Calculated properties

When an O atom (in F4HOW; bonded to H and W; donating an H bond to O) of the adsorbed product of the step O-WF5* + H2O → O-WF4(OH)* + HF (earlier: WF6 binds at O-H and loses F as HF) on α-cristobalite SiO2(101) surface with 4.9 single silanol groups per nm² (adsorbate coverage of 0.61 per nm²) is calculated with r²SCAN on r²SCAN+rVV10 geometries (remark: the product may have lower forms), the net Bader charge of the oxygen atom in the ground state is -1.12 e, the Bader charge of O with the core hole (hole charge included) is -0.72 e and the increase in the adsorbate's Bader electron population with the core hole (an overestimate of the charge transfer) is 0.21.

We ran DFT (r2SCAN) on a Ni interstitial defect in monoclinic hafnium oxide (charge +2, atom: O with 1 Ni at 1.85 Å and 3 Hf at 2.14 to 2.20 Å, 1.9 Å from the defect) and found that its net Bader charge on O in the ground state is -1.23 e and its Bader charge difference Δq of O (defective minus pristine crystal) is 0.07 e.

When an O atom (bonded to H and C, and to Al of the surface) of intact adsorbed iPrOH on bare (0001) surface of α-Al2O3 (adsorbate coverage of 0.73 per nm²) is calculated with r²SCAN on r²SCAN+rVV10 geometries, the net Bader charge of the oxygen atom in the ground state is -1.27 e, the Bader charge of O with the core hole (hole charge included) is -0.81 e and the increase in the adsorbate's Bader electron population with the core hole (an overestimate of the charge transfer) is 0.12.